According to r²SCAN ΔSCF on r²SCAN+rVV10 geometries, an N atom (in C6H18N3Sn; bonded to 2 C and Sn; one of 3 alike) of the adsorbed product of the step Si-H* + Sn(NMe2)4 → Si-Sn(NMe2)3* + HNMe2 on H/Si(100)-(2×1) (1 ML, one H per dimer atom) (surface concentration Γ = 0.85 nm⁻²) (remark: its lab check passed, but had no case like this; the product may have lower forms) has a binding energy E$_b$ of the nitrogen 1s level with respect to the vacuum level of the surface without adsorbates (calibrated to one measured line) of 402.05 eV.
At the LAK on r²SCAN geometries level, an O atom (bonded to 1 Ga and 2 Zn; 2.81 Å from the defect) at an O vacancy (charge +2; the missing O was bonded to 2 Ga and 1 Zn; nearest metals Ga at 1.8 Å, Zn at 2.0 Å, Ga at 2.7 Å, Zn at 3.0 Å and Zn at 3.5 Å) in amorphous In-Ga-Zn oxide (In:Ga:Zn = 1:3:6) (remark: such values missed their lab check; a learned potential made the glass; includes a lasting rearrangement of the glass; the sign means little, as η is near 1) shows a C_Q (e²qQ/h) of ¹⁷O of 3.56 MHz.
According to rev-vdW-DF2 on r²SCAN+rVV10 geometries, one H2O molecule in hydrogenated amorphous silicon carbide (SiC:H) with 42% H (modelled as Si40C44H60) (at one cell's bottleneck, centred 1.4 Å from the nearest atom of the undisturbed glass, closest contact H to H 1.45 Å) (remark: not checked against measurements; the glass is a bond-switching model) has a permeation barrier (highest point on the lowest-barrier path through the glass, relative to the free gas) of 0.52 eV and an E$_a$ for diffusion (highest transition state on the easiest route through the glass vs. the most stable site) of 0.91 eV.
At the RPBE on r²SCAN geometries level, Fe on Al's site at the top of the slip by 1/6[11-2] on (111) in Al (Fm-3m) (remark: not checked against measurements; the reference site may not be converged) shows a ΔE$_{seg}$ (site adjacent to the fault plane, nearest position, negative = segregation favored) of 0.120 eV and a segregation energy at the lowest-energy site near the fault (negative = bound) of -0.033 eV.